Calculated properties

Calculations on N solute at the Σ13 (431)/[-111] symmetrical tilt grain boundary of bcc Mo (Γ = 1/1.01 atoms/nm²) with DFT (r2SCAN) (remark: only its sign was checked against measurements) yield a Rice-Wang change in the work of separation per solute atom (negative if embrittling) (solute at its most stable site on either fracture surface) of -0.94 eV and a change in the work of separation per area (solute at its most stable site on either fracture surface) of -0.15 J/m². With HSE06 on r2SCAN geometries, we obtain for a Zn atom (bonded to 3 O; 3.16 Å from the defect) at an O vacancy holding one H (charge -1; as H on metal; the missing O was bonded to 3 In and 1 Zn; nearest metals Zn at 1.5 Å, Zn at 1.7 Å, Zn at 1.8 Å, Zn at 2.4 Å and Zn at 3.2 Å) in amorphous InGaZnO4 (remark: such values missed their lab check; a learned potential made the glass; metals trap two of the electrons, and in HSE06 such forms are almost never as stable as charge +1; includes a lasting rearrangement of the glass) a quadrupole coupling C_Q of ⁶⁷Zn of 51.1 MHz. With RPBE//rev-vdW-DF2, we obtain for the reaction ScHCl2* + H* → ScCl2* + H2* on the Al/Sc-terminated Al3Sc(111) surface (remark: the saddle is only one stage's, and another may be higher; DFT didn't follow the whole path) an activation barrier from the separately adsorbed reactants of 0.85 eV. With PBEsol ΔSCF on r2SCAN geometries, we obtain for F on O's site next to Si on Hf's site in HfZrO4 (space group Pc) (polar orthorhombic phase, Hf and Zr in alternate (001) planes, charge -1, on the O site with 2 Hf at 2.13 to 2.25 Å and 2 Zr at 2.13 to 2.26 Å, atom: Si with 3 O at 1.73 to 1.80 Å, part of the defect) (remark: such values missed their lab check; the frozen core may make Si's shifts 10 to 20% too large) a core-level Si 2p binding-energy shift (relative to Si on Hf's site at charge 0) of -2.52 eV. With DFT (r2SCAN), we obtain for H solute atom in the [001]-tilt Σ5 (210) symmetric grain boundary of bcc W (Γ = 1/0.90 atoms/nm²) (remark: only its sign was checked against measurements) a Rice-Wang change in the work of separation per solute atom (negative if embrittling) (solute at its most stable site on either fracture surface) of -0.90 eV and a change in the work of separation per area (solute at its most stable site on either fracture surface) of -0.16 J/m². Calculations on the N_i defect in hexagonal GaN (0 charge state, S = 1/2, symmetry close to Cs) with PBEsol on HSE06 geometries yield a net spin on all the Ga atoms of 0.10 electrons and a net spin on all the N atoms of 0.90 electrons. Calculations on a slab of Pca2_1 ZrO2(111) in contact on both sides with the (111) surface of short-circuited molybdenum electrodes (film thickness 6 cation planes, BCC Mo electrodes strained to the film, sharp interfaces, single domain, cubic fluorite reference for P) with RPBE on r2SCAN+rVV10 geometries (remark: not checked against measurements; the electrode is strained by up to 6.8%) yield an out-of-plane electric field in the film (negative if it opposes the polarization) of 2.0 MV/cm. Calculations on the dissociation of adsorbed Mo(NH)Br3 into adsorbed Mo(NH)Br2 and Br on Mo/N-terminated β-Mo2N(001) with RPBE//rev-vdW-DF2 (remark: this method puts whole depositions too far uphill; the program warned about an electronic state) yield a reaction energy (each species adsorbed separately) of 0.14 eV.